DFT results

Crystal	Symmetry	System	Theory	Remark	Result
Mg2Cd3S3Se2	R3m, rhombohedral	-	GGA-PBEsol	-	formation energy -0.90 eV atom⁻¹
AlBN2	Cm	+1.5% biaxial strain in the (001) plane	HSE06+BSE	-	binding energy of the first direct exciton 0.435 eV; lowest bright exciton energy 4.329 eV; n_BSE(589 nm) 2.360
intermetallic ScAuGaAl4	P4/mmm, tetragonal	-	PET-MAD-S 1.6 (machine-learned potential)	-	volume per atom 17.7 Å^3/atom
yttrium titanium boride YTiB4	Immm, orthorhombic	-	GGA-PBEsol	-	lowest optical-branch frequency at the BZ center (negative for an imaginary mode) 225.2 cm^-1; e-ph coupling constant 0.265; electronic mean free path at room temperature 12.66 nm
Cu2CdSiSe4	Pmn21	+4.5% shear strain between [100] and [001]	PET-OMat-S (machine-learned potential)	-	E_strain 3.128 meV atom⁻¹; shear stress τ 0.965 GPa
tialite (Al2TiO5)	-	biaxial ε_∥ = -0.75%, (100) plane	r²SCAN	-	E_strain 1.063 meV atom⁻¹; mean in-plane normal stress in the tension-positive convention -2.271 GPa
intermetallic CuAuSn	F-43m, cubic	-	r²SCAN	-	ρ 10.48 g/cm3; mean nearest-neighbor separation 2.692 Å; a-axis lattice constant 6.217 Å; mean bond length between the Cu site and its 4 nearest neighbours 2.692 Å
scandium palladium phosphide ScPdP	F-43m, cubic	-	vdW-DF-cx	-	volume per atom 17.6 Å^3/atom
CaZrGe2O7	C2	-	GGA-PBEsol	-	formation energy -2.52 eV atom⁻¹
Li3AsSe3S	Cm, monoclinic	lattice fixed to that of Li3SbSe3S	HSE	-	mean nearest-neighbor separation 2.361 Å; mean bond length between the As site and its 4 nearest neighbours 2.300 Å
YSc2InN	P4/mmm	-	HSE	doubtful: it includes the strain energy of another functional's geometry	formation energy -1.17 eV atom⁻¹
ordered Sc0.5Al0.5N	R3m, rhombohedral	biaxial ε_∥ = +1%, (0001) plane	DFT-LDA	-	calculated energy gap 2.92 eV
strontium palladium hydride SrPdH2	R-3m, rhombohedral	-	BEEF-vdW	without LO-TO splitting	highest phonon wavenumber at q = 0 (without LO–TO splitting) 1735 cm^-1
intermetallic Ti4TaWAl6	C2/m, monoclinic	-	PET-OMat-S (machine-learned potential)	-	lowest optical-branch frequency at the BZ center (negative for an imaginary mode) 69.00 cm^-1
titanium tantalum gallium carbide TiTaGaC	P-3m1, trigonal	biaxial ε_∥ = -3%, (0001) plane	r2SCAN+SOC	-	calculated energy gap 0.00 eV
Au4SnSiBi4	Pm, monoclinic	+1.5% (001) biaxial strain, out-of-plane dimension fixed	GGA-PBEsol	without LO-TO splitting	highest phonon wavenumber at q = 0 (without LO–TO splitting) 303 cm^-1
ZrWGeS6	P3m1, trigonal	-	rVV10	-	density of electronic states g(E) within roughly 0.2 eV on either side of the Fermi level 0.240 states/eV per atom; modulus of rigidity (Hill average) 27.16 GPa; Hill Young's modulus E_H 67.44 GPa; C11 140.0 GPa; C12 35.56 GPa; C13 13.67 GPa
Cs2TaSCl5	I4mm, tetragonal	-	PET-MAD-S 1.6+D3(BJ) (machine-learned potential)	-	C44 9.45 GPa; ν_VRH 0.294; speed of sound (longitudinal, polycrystalline) 2.427 km s⁻¹; S-wave velocity of the polycrystalline material 1.311 km s⁻¹; Debye temperature derived from elastic moduli 140.4 K
Sc2SnSb	R-3m	-	SevenNet-0 (machine-learned potential)	doubtful: it relaxed to a cell whose proportions differ from the given one's by over 8%; without LO-TO splitting	highest phonon wavenumber at q = 0 (without LO–TO splitting) 208 cm^-1
intermetallic MgZr2Sn	P4/mmm, tetragonal	-	revTPSS	-	formation energy -0.38 eV atom⁻¹
KMgBO3	C2/c, monoclinic	-	SevenNet-0 (machine-learned potential)	without LO-TO splitting	highest phonon wavenumber at q = 0 (without LO–TO splitting) 1249 cm^-1
silver cadmium zirconium sulfide Ag2CdZrS4	I-42m, tetragonal	-1.5% (100) biaxial strain, out-of-plane dimension fixed	PET-MAD-S 1.6 (machine-learned potential)	without LO-TO splitting	highest phonon wavenumber at q = 0 (without LO–TO splitting) 372 cm^-1
WOBr3	C2/m, monoclinic	-	r²SCAN	-	density of electronic states g(E) within roughly 0.2 eV on either side of the Fermi level 0.882 states/eV per atom
intermetallic Y2Ni2Ga	Immm, orthorhombic	biaxial ε_∥ = -0.75%, (001) plane	PET-OMat-S (machine-learned potential)	-	lowest optical-branch frequency at the BZ center (negative for an imaginary mode) 119.5 cm^-1